Calculated properties

LAK on r²SCAN geometries predicts that a Zn atom (bonded to 4 O; 3.79 Å from the defect) at an O vacancy holding two H (charge +2; as one H on metal and a hydroxyl; the missing O was bonded to 2 In and 2 Zn; nearest metals In at 2.1 Å, Zn at 2.1 Å, Zn at 2.4 Å, In at 2.8 Å and Zn at 3.0 Å) in amorphous In-Zn mixed oxide with a molar In-to-Zn ratio of 1:2 (remark: such values missed their lab check; a learned potential made the glass; the sign means little, as η is near 1) has a zinc-67 quadrupolar coupling C_Q of -16.3 MHz.

ωB97M-V//r²SCAN+rVV10 predicts that the reaction GaBr* + F* + HBr(g) → GaBr2* + HF(g) at a top Ga atom (originally bonded to 3 N and 3 F) on GaN(0001) with F at three quarters of a monolayer relative to the top Ga layer (1.40 nm² cell) (remark: not checked against measurements; a state may be metastable; the polar slab has an unscreened field) has a reaction energy of the ligand's uptake of -0.59 eV.

transition-state theory on RPBE//r²SCAN+rVV10 gives the etch step (*Ge)2(*GeH)Ge(OH) + HCl(g) → (*Ge)2GeCl(OH) + *GeH2 (HCl breaking the Ge-Ge dimer bond) on Ge(100)-(2×1) fully covered by OH–Ge–Ge–H dimers, all oriented the same way within the row (at the Ge that starts bonded to O at 1.80, Ge at 2.44, Ge at 2.45 and Ge at 2.51 Å, whose 2.51 Å bond breaks, 1.28 nm² cell) (remark: r2SCAN+rVV10 missed its lab check on barriers; a higher saddle may lie on the way; a lower path may exist) a log10 of the forward rate per vacant site (s⁻¹) from the gas at a reactant partial pressure of 1 Torr and 25 °C of -19.9, a log10 of the forward rate per vacant site (s⁻¹) from the gas at a reactant partial pressure of 1 Torr and 250 °C of -10.2 and a log10 of the forward rate per vacant site (s⁻¹) from the gas at a reactant partial pressure of 1 Torr and 600 °C of -4.9.

r²SCAN on HSE06 geometries predicts that the S–Si complex (S_O–Si_Hf) in m-HfO2 (charge -1, spin 1/2, on the O site with 4 Hf at a mean 2.20 Å, about C1 symmetry, nucleus: Hf with 6 O at 2.03 to 2.21 Å and 1 S at 2.50 Å, 4.33 Å from the atom with the most spin) (remark: this charge is never the stable one) has a spin density integrated over the atom's Voronoi cell of 0.056 electrons.

LC-ωPBE-D3(BJ)/SMD//B3LYP-D4 gives Ge-Ge bond cleavage by F⁻ in the germanium cluster model GeH2(GeH3)-GeH3 in water (1 further explicit water, etchant at 1 mol/L, direct path with no adduct) (remark: this method missed its lab check; with so few waters the separated reactants lie too high, so the etchant seems too reactive) a Gibbs energy change ΔG for forming the prereaction complex from the separated reactants at 25 °C of 24.7 kJ mol⁻¹, a Gibbs free energy of the intermediate (bond cleaved, new group on the central atom) relative to the separated reactants at 25 °C of 124.5 kJ mol⁻¹, a G_rel of the second TS (H transfer and Ge–O bond formation, 25 °C, zero at the isolated reactants) of 138.0 kJ mol⁻¹ and a Gibbs energy ΔG of the post-reactive complex relative to the reactants at infinite separation (25 °C) of 56.3 kJ mol⁻¹.

r²SCAN+rVV10 on rev-vdW-DF2 geometries gives an ordered monolayer of the sulfonic acid C4H10O3S (R-SO3H → RSO3* + ½ H2, R = butyl) on clean Ni(111) (4.81 molecules per nm², 1 per cell) (remark: not checked against measurements; uncertain by about 0.2 μB) a spin moment of the ferromagnetic slab after coating minus that before of 0.1 μB per molecule.

r2SCAN gives vacancy-compensated Ba-doped Pca2₁ Hf0.5Zr0.5O2, Ba on 6.25% of cation sites and vacancies on 3.12% of O sites (clamped to the polar phase's (001) plane at +2% biaxial strain, in its own lowest orientation, one quasi-random Hf15Zr15Ba2O62 cell) (remark: not checked against measurements) an energy relative to the polar orthorhombic Pca2_1 film of -17.5 meV per formula unit.

PBEsol ΔSCF on r²SCAN geometries predicts that the Si–Si complex (Si_As–Si_B) in cubic BAs (charge 0, atom: As with 3 B at 2.06 Å and 1 Si at 2.28 Å, 2.3 Å from the defect) (remark: such values missed their lab check; one k-point can split like atoms by about 0.3 eV) has an E_B(As 3d) − E_B(As 3d, perfect crystal) of 0.11 eV.

DD-PBE0 on HSE06 geometries predicts that a P antisite on the Ga site (P_Ga) in zinc-blende GaP (F-43m, no. 216) (charge -1, spin 1/2, about C3v symmetry, nucleus: P with 3 P at 2.29 to 2.30 Å, part of the defect and with the most spin) has a spin density integrated over the atom's Voronoi cell of 0.282 electrons.

r2SCAN gives a Zn atom (bonded to 4 O; 3.79 Å from the defect) at an O vacancy (charge 0; the missing O was bonded to 1 Ga and 2 Zn; nearest metals Ga at 1.5 Å, Zn at 1.5 Å, Zn at 1.8 Å, Ga at 3.1 Å and Zn at 3.2 Å) in amorphous Ga-Zn mixed oxide with a molar Ga-to-Zn ratio of 1:5 (remark: such values missed their lab check; a learned potential made the glass) a zinc-67 quadrupolar coupling C_Q of 22.6 MHz and a quadrupolar asymmetry parameter η_Q of 0.51.

ωB97M-V/SMD//B3LYP-D4 with no outer waters predicts that [VO(H2PO4)(H3PO4)(OH)(H2O)2]+ in water (distorted octahedral, singlet, ligand bound by 2 phosphoryl O, protonated at phosphoryl O ×5; ligand, in any protonation state: phosphate) has a q_IAO(V) of 1.50 e, an IAO charge on the H2PO4 ligand of -0.45 e, an IAO charge on the H3PO4 ligand of 0.14 e, a mean IAO fragment charge per aquo ligand of 0.18 e, a partial charge on the hydroxide ligand from intrinsic atomic orbital analysis of -0.23 e and an IAO charge on the oxo ligand of -0.32 e.

r²SCAN+rVV10 on rev-vdW-DF2 geometries predicts that an ordered monolayer of the phosphonic acid C12H24F3O3P (R-PO(OH)2 → RPO3H* + ½ H2, R = 12,12,12-trifluorododecyl) on clean Cu(100) (4.51 molecules per nm², 2 per cell) (remark: not checked against measurements) has an average reaction energy per adsorbate (uncoated surface and gas as reference, negative = favourable) of -3.01 eV and a bare-substrate work function of 4.65 eV.

PBEsol predicts that the (30-31) surface of Co (P63/mmc) (unreconstructed, terrace ending in a close pair of planes, vicinal to (10-10), lowest-energy edge termination in PBEsol, whose least coordinated atom is Co with 8 neighbours) (remark: not checked against measurements) has a work function Φ of 4.9 eV. Measurements on Co (phase not stated) find a work function of 5 eV (typical literature value).

LDA predicts that 2 Al_Mg + 2 Li_Mg in 16-formula-unit rock-salt MgO (lowest arrangement found, stress-free, space group P4/mmm) (remark: not checked against measurements) has a calculated band gap E_g of 5.3 eV.

r²SCAN+rVV10 gives SiMe3(NMe2) adsorbed on α-quartz SiO2(10-10) with 7.6 vicinal silanols per nm² (coverage 0.76 per nm², intact) (remark: at best metastable, as a reacted form is lower in r2SCAN+rVV10) an adsorption-induced deformation energy of the surface of 0.60 eV, an adsorbate deformation energy of 0.09 eV, a ΔE_int of the deformed adsorbate and slab of -1.64 eV and an adsorption energy contribution from nonlocal vdW correlation of -0.39 eV.

r²SCAN+rVV10 predicts that NiCp2 adsorbed on bare Rh(111) (coverage 1.01 per nm², intact) (remark: partly dissociated, with a bond stretched by over 18%) has an adsorption-induced deformation energy of the surface of 0.76 eV.

LC-ωPBE-D3(BJ)/SMD//B3LYP-D4 gives water attack facilitated by NH3(aq) on the SiN_x model cluster Si(NHSiH3)2(NH2)-NHSiH3 with rupture of the Si–N bond (3 further explicit waters, etchant at 1 mol/L, associative path) (remark: this method missed its lab check; ωB97M-V's Si-N barriers are far below those from measured etch rates) a largest free energy barrier at 25 °C measured from the reactants or any preceding minimum of 63.6 kJ mol⁻¹ and a log10 of the Eyring rate constant per bond (s⁻¹) at 25 °C and 1 M etchant of 1.6.

r2SCAN gives an O atom (bonded to 2 Ga and 2 Zn at 1.89 to 2.14 Å) in amorphous Ga-Zn mixed oxide with a molar Ga-to-Zn ratio of 1:1 (defect-free, quenched sample 7) (remark: such values missed their lab check; a learned potential made the glass) a C_Q (e²qQ/h) of ¹⁷O of -3.35 MHz and a quadrupolar asymmetry parameter η_Q of 0.86.

r²SCAN with HSE06 band edges gives Na at an interstitial site (Na_i) in ordered In0.25Al0.75P (P-43m, no. 215) (an ordered alloy) (remark: a lower state may be missing) a highest stable charge q of 1 e and a lowest stable charge state q of 0.00 e.

PBE0-D3(BJ)/SMD//B3LYP-D4 gives the B-O bond-breaking step in the acid hydrolysis of borosilicate glass by aqueous H3O⁺ (cluster model B(OH)2-OSi(OH)3) (6 further explicit waters, etchant at 1 mol/L, associative path) (remark: this method missed its lab check; probably too high, as the hydronium must stay beside the bond) a Gibbs energy change ΔG for forming the prereaction complex from the separated reactants at 25 °C of 6.8 kJ mol⁻¹, a Gibbs free energy change at 25 °C from the separated reactants to transition state 1 (B-O bond-forming step) of 50.6 kJ mol⁻¹, a ΔG of the first intermediate (adduct) vs. separated reactants at 25 °C of 37.0 kJ mol⁻¹, a second-intermediate free energy referenced to the free reactants (adduct, 25 °C) of 51.3 kJ mol⁻¹ and a Gibbs energy ΔG of the post-reactive complex relative to the reactants at infinite separation (25 °C) of 18.7 kJ mol⁻¹.

ωB97M-V//ωB97X-D3(BJ) gives gaseous IrCp(vtms)(CO) (name: carbonyl(cyclopentadienyl)(vinyltrimethylsilane)iridium) (remark: not checked against measurements; the ion is at best metastable) a VDE (anion) of 1.53 eV.

binary-encounter-Bethe (BEB) theory on G0W0 levels//ωB97X-D3(BJ) predicts that gaseous Pd(allyl)H (name: (allyl)hydridopalladium) (remark: not checked against measurements) has a total electron-impact ionization cross section at 10 eV of 0.470 Å², a total electron-impact ionization cross section at 12 eV of 1.52 Å², a total electron-impact ionization cross section at 15 eV of 3.45 Å², a total electron-impact ionization cross section at 20 eV of 6.73 Å², a total electron-impact ionization cross section at 30 eV of 11.2 Å² and a total electron-impact ionization cross section at 50 eV of 14.7 Å².

rev-vdW-DF2 gives the reaction Ni(EtCp)2* → Ni(cyclo[C(CHCH3)CHCHCHCH])(EtCp)* + H* on Al/Ni-terminated NiAl(110) precovered with 4.9 C2H5 per nm² (1.64 nm² cell) (remark: this method missed its lab check on clean surfaces' barriers) an activation energy from the adsorbed reactant of 0.88 eV, an E_a,app (from the gas-phase reactant) of 0.04 eV and an E_TS(covered) − E_TS(clean), both relative to the gas phase of 0.21 eV.

r²SCAN on HSE06 geometries gives the C–Hf complex (C_O–Hf_Zr) in monoclinic ZrO2 (P21/c, no. 14) (charge +1, spin 1/2, on the O site with 3 Zr at a mean 2.09 Å, about C1 symmetry, nucleus: O with 3 Zr at 2.05 to 2.15 Å, 2.75 Å from the atom with the most spin) a spin density integrated over the atom's Voronoi cell of 0.031 electrons.

r2SCAN gives orthorhombic antipolar Hf0.5Zr0.5O2 (space group No. 61, Pbca) containing erbium on 6.25% of its cation sites and charge-balancing oxygen vacancies on 1.56% of its O sites (clamped to the polar phase's (111) plane at -2% biaxial strain, in its own lowest orientation, one quasi-random Hf15Zr15Er2O63 cell) (remark: not checked against measurements) an energy relative to the polar orthorhombic Pca2_1 film of -10.6 meV per formula unit.

HSE06 on r²SCAN geometries gives a Ga atom (bonded to 4 O; 2.94 Å from the defect) at an O vacancy (charge +2; the missing O was bonded to 1 In and 2 Ga; nearest metals Ga at 1.7 Å, In at 2.4 Å, Ga at 2.9 Å, Ga at 3.0 Å and In at 3.4 Å) in amorphous In-Ga-Zn oxide (In:Ga:Zn = 3:2:1) (remark: such values missed their lab check; a learned potential made the glass; includes a lasting rearrangement of the glass; the sign means little, as η is near 1) a ⁷¹Ga C_Q of -13.3 MHz.

PW6B95-D3(BJ)//ωB97X-D3(BJ) predicts that the gas-phase protolysis SiHCl2F + HF → SiHClF2 + HCl has a 298 K reaction enthalpy of -52.7 kJ mol⁻¹.

PBE0-D3(BJ)/SMD//B3LYP-D4 with no outer waters gives the aqueous conversion of [Ca(C4H4O6)(OH)(H2O)4]⁻ (distorted octahedral, singlet, ligand bound by 1 carboxyl O, protonated at alcohol O ×2) to [Ca(C4H3O6)(H2O)4]⁻ (capped trigonal prismatic, singlet, ligand bound by 1 alcohol O, 1 alcohol OH and 1 carboxyl O, protonated at coordinated alcohol O) (balanced by liquid water; ligand, in any protonation state: L-tartrate) (remark: not checked against measurements) a standard Gibbs free energy change at 25 °C of 3.9 kJ mol⁻¹.

LAK on r²SCAN geometries gives a Ga atom (bonded to 4 O; 3.33 Å from the defect) at an O vacancy holding one H (charge -1; as H on metal; the missing O was bonded to 2 Ga and 1 Zn; nearest metals Ga at 1.5 Å, Ga at 1.7 Å, Zn at 2.3 Å, Ga at 3.2 Å and Ga at 3.3 Å) in amorphous In-Ga-Zn oxide (In:Ga:Zn = 1:3:2) (remark: such values missed their lab check; a learned potential made the glass; metals trap two of the electrons, and in HSE06 such forms are almost never as stable as charge +1) a ⁷¹Ga C_Q of -7.6 MHz.

r²SCAN-D4/SMD//B3LYP-D4 predicts that Si-Si bond cleavage in SiH(SiH3)2-SiH3 (a cluster model of silicon) by HF in aqueous solution (2 further explicit waters, etchant at 1 mol/L, direct path with no adduct) (remark: this method missed its lab check) has a largest free energy barrier at 25 °C measured from the reactants or any preceding minimum of 132.6 kJ mol⁻¹ and a log10 of the Eyring rate constant per bond (s⁻¹) at 25 °C and 1 M etchant of -10.4.

r²SCAN ΔSCF on r²SCAN+rVV10 geometries gives a surface N atom (bonded to 3 Al, and to C of the adsorbate; 0.1 Å above the adsorbate-free surface's top heavy atom) beside reacted Sn(NMe2)4 (split into C4H12N2Sn (on Al and N), C2H6N (on Al and N) and C2H6N (on Al)) on clean AlN(10-10) surface (coverage 0.59 per nm²) (remark: its lab check passed, but had no case like this; other products may be lower) a N 1s BE (vs. E_vac of the adsorbate-free surface, one-point calibration to experiment) of 403.01 eV, a N 1s binding energy shift relative to the substrate peak of 1.90 eV, a N 1s CLS in the initial-state approximation, relative to the substrate peak of 1.68 eV and a final-state contribution to the N 1s core-level shift relative to the substrate peak of 0.22 eV.

RPBE ΔSCF on r²SCAN+rVV10 geometries predicts that a C atom (bonded to 2 H and 2 C) of intact adsorbed CpH on clean Mo(110) (coverage 0.89 per nm²) (remark: not checked against measurements) has a core-level C 1s binding-energy shift (relative to C bonded to 2 H and 2 C in gaseous CpH, after adding the adsorbate-free surface's work function) of -1.58 eV.